Simulation summary

At the GGA-PBEsol level, Pt [Fm-3m] (-2.4% strain applied along the [110] axis) shows an electron-phonon resistivity at 300 K of 7.9 μΩ cm. In experiments on unstrained Pt (Fm-3m), the resistivity is 9.8 μΩ cm (annealed).